Calculated properties

Within rev-vdW-DF2, Sb on one Si site 4.5 Å below the Si-terminated hexagonal MoSi2(10-11) surface is found to have a height of Sb above the clean surface's top atoms of -4.48 Å, a displacement of Sb from the lattice site of 0.06 Å, a distance from Sb to the nearest Mo of 2.63 Å, a distance from Sb to the nearest Si of 2.71 Å, a Bader charge of Sb of -0.03 e and a largest displacement of a host atom of 0.26 Å.